Crystal; Case; Functional; Remark; EB(O 1s) (adsorbate-free surface E_vac = 0, calibrated to one experimental line) [eV]; ΔEB(O 1s) relative to the substrate line [eV]; Initial-state part of BE(O 1s) − BE(substrate O 1s) [eV]; Final-state component of the O 1s CLS (referenced to the substrate line) [eV]
a-SiO₂ (4.1 OH/nm²); "O atom (in C7H6O; bonded to C, and to Si of the surface; accepting an H bond from O) of reacted benzaldehyde (inserted into a surface Si-O bond), θ = 0.69 nm⁻²"; r2SCAN ΔSCF on r2SCAN+rVV10 geometries; "its lab check passed, but had no case like this; one small patch, and a learned potential made the glass; the surface is metastable, as it has a lower form; other products may be lower"; 538.41; 0.20; 0.51; -0.31